DFT results

compound	space group	case	method	remark	result
ordered Hf0.5Zr0.5O2	P2_1, monoclinic	Cr incorporated on the Zr sublattice, an ordered alloy, with the pure elements as reservoirs	r2SCAN with HSE06 band edges	not checked against measurements	defect formation enthalpy with the Fermi energy at midgap 5.13 eV; lowest-formation-energy charge state at midgap -1 e
the reaction CHCCHCHC* → CCHCHC* + CH* on Al-terminated γ-TiAl(110)	-	-	optB88-vdW//rev-vdW-DF2	not checked against measurements	reaction energy relative to isolated adsorbed species, without coadsorbate interactions -0.49 eV
reaction Mo((CH3)3CN)2(HN(CH3)2)(NH2)* → Mo((CH3)3CN)2(NH2)* + HN(CH3)2* on Mo/N-terminated β-Mo2N(001)	-	-	harmonic transition-state theory on optB88-vdW//rev-vdW-DF2	the same calculation in rev-vdW-DF2 missed its lab check on barriers; the program warned about an electronic state; the barrier may be too low, as DFT didn't follow the whole path	log10 of the forward rate coefficient in s⁻¹ at 200 °C 9.4; log10 of the forward rate coefficient in s⁻¹ at 300 °C 9.9; log10 of the forward rate coefficient in s⁻¹ at 400 °C 10.3; log10 of the reverse rate constant in s⁻¹ at 300 °C, per site at unit coverages 4.3
cyclo[CH(SiCl2)CHCHCHCH](ads) → C5H5(ads) + SiCl2(ads) over Ni/Si-terminated NiSi (111)	-	-	optB88-vdW//rev-vdW-DF2	the same calculation in rev-vdW-DF2 missed its lab check; the barrier may be too low, as DFT didn't follow the whole path	E_TS − E_IS, with the adsorbed reactant as initial state 0.44 eV
O vacancy with 2 N in place of 2 O beside it near the interface of amorphous Al2O3 on bixbyite In2O3(001)	-	0.1 Å into the amorphous Al2O3 from interface 1	HISS	one site in one model; a nearby site is lower; a lower state of another sort isn't counted; a lower structure may be missing; includes a wider rearrangement of the stack; not checked against measurements	passivation reaction energy (negative if exothermic) exchanging atoms with N2 molecules and O2 molecules (Fermi level at mid-gap of bixbyite In2O3) 8.56 eV
amorphous oxide with a metal composition of In:Ga:Zn = 1:3:6	-	O atom (neighbours Ga at 1.86 Å (which has 4 O), Zn at 1.92 Å (3 O), Zn at 2.13 Å (4 O), In at 2.29 Å (6 O); 2.5 Å from the defect) at an O vacancy (charge +2; the missing O was bonded to 1 Ga and 3 Zn; nearest metals Zn at 2.2 Å, Ga at 2.5 Å, Zn at 2.6 Å, Zn at 2.7 Å and Zn at 3.4 Å), 1 eV broadening, energy scale calibrated to ZnO's measured peak	r2SCAN with half a core hole	such values missed their lab check; a learned potential made the glass	O K-edge onset energy (σ = 0.25 Mb) 532.21 eV; center of mass of the O K-edge XAS spectrum between 528 and 548 eV 539.12 eV; O K-edge XAS peak position (1st of 3 peaks) 534.6 eV; energy of the 2nd of 3 maxima in the oxygen K-edge X-ray absorption spectrum 540.2 eV; E_peak (O K-edge absorption, peak 3 of 3) 542.8 eV
a-InGaZnO4 at a low density of 4.75 g/cm³	-	O atom (bonded to 2 In and 1 Zn; 2.41 Å from the defect) at an O vacancy holding one H (charge -1; as H on metal; the missing O was bonded to 3 In; nearest metals In at 2.0 Å, In at 2.6 Å, In at 2.9 Å, Zn at 3.1 Å and In at 3.6 Å)	DFT (r2SCAN)	not checked against measurements; a learned potential made the glass; metals trap two of the electrons, and in HSE06 such forms are almost never as stable as charge +1; without the cell's charged background, about 0.2 eV higher per unit of positive charge; with the core hole its sign may differ	initial-state O 1s binding energy relative to the average for oxygen in the defect-free film 0.04 eV; initial-state chemical shift of the O 1s XPS binding energy from the same atom's defect-free value 0.56 eV
disordered RuO2/Ru(0001) with 3.8 OH nm⁻², a stand-in for ruthenium's native oxide	-	reaction O-H* + Ru(EtCp)2 → O-Ru(EtCp)* + EtCpH (Ru(EtCp)2 = bis(ethylcyclopentadienyl)ruthenium) at a full inhibitor layer of (dimethylamino)trimethylsilane (bound by SiMe3(NMe2) + H* → SiC3H9* + C2H7N; 2.5 per nm²), less one molecule per cell,, 1.57 nm² cell	r2SCAN+rVV10	not checked against measurements; an unconfirmed saddle; its electronic state is in doubt; one patch of a glass that a learned potential made	saddle-point energy relative to the isolated reactants 1.71 eV; E_TS − E_IS, with the adsorbed state as initial state (IS) 2.62 eV; TS energy on the inhibited surface relative to that on the uninhibited surface, each at its best site 1.43 eV
the gas-phase insertion AlH(CH3)2 + SiF2 → Al(SiHF2)(CH3)2	-	-	ωB97X-D3(BJ)	-	Al Hirshfeld charge (product) 0.52 e; Si Hirshfeld charge (product) 0.33 e
rutile-based superlattice of TiO2 and SiO2 layered parallel to the (110) plane	-	1 and 3 cation planes in turn, stress-free, space group Pmc21	DFT (LDA)	not checked against measurements	theoretical energy band gap 1.32 eV
a 2-atom Ru cluster on Si(100)-(2×1), with one H on each dimer atom	-	lowest form found, including any reaction with the surface	rev-vdW-DF2	the same calculation in r2SCAN+rVV10 missed its lab check; an atom lies within the surface; it reacts with the surface, and a lower structure may well be missing	−E_form per atom of the adsorbed cluster, relative to isolated adatoms (positive = stable) 0.60 eV; formation energy per atom relative to the bulk metal 1.81 eV; average binding energy per atom of the supported cluster, free-atom reference (positive = bound) 5.35 eV
free pair of neutral silicon and tin atoms	-	lowest electronic state found	scalar-relativistic r2SCAN	-	highest occupied orbital eigenvalue ε_H at 0.7 Å -5.33 eV; highest occupied orbital eigenvalue ε_H at 0.8 Å -7.23 eV; highest occupied orbital eigenvalue ε_H at 0.9 Å -7.57 eV; highest occupied orbital eigenvalue ε_H at 1 Å -7.34 eV; highest occupied orbital eigenvalue ε_H at 1.1 Å -7.09 eV; highest occupied orbital eigenvalue ε_H at 1.2 Å -6.89 eV
α-quartz silica	-	F interstitial, charge 0, spin 1/2, about C1 symmetry, nucleus: Si with 1 F at 1.62 Å and 4 O at 1.62 to 2.04 Å, 2.04 Å from the atom with the most spin	r2SCAN on HSE06 geometries	-	N↑ − N↓ in the atom's Voronoi cell -0.009 electrons
CsCl-type OsAl	-	r2SCAN structure	DFT-PBEsol	-	v_F (Fermi-surface average) 8.23 ×10⁵ m/s
Mo (molybdenum)	Im-3m, cubic	isolated [110] wire in vacuum, 1.71 nm in diameter,, 65 atoms per repeat, 300 K, current along the wire	DFT (r2SCAN)	not checked against measurements; the k-mesh may miscount a channel	G_ball 14.1 G₀; ballistic electrical conductance divided by cross-section area 0.479 ×10¹⁵ S/m²; (G_bal/A)/(G_bal/A)_bulk 0.417; conductivity ratio σ/σ_bulk assuming equal, constant relaxation times 0.141
W	Im-3m	randomly placed interstitial O atoms, 12.0 per 100 lattice sites, atoms at rest, averaged over directions	LDA + Kubo-Greenwood on PBEsol geometries	not checked against measurements; spin-orbit coupling, which is left out, would probably raise it; not fully relaxed	residual (zero-temperature) resistivity 87.9 μΩ·cm; residual resistivity per unit defect concentration 7.3 μΩ cm per % of sites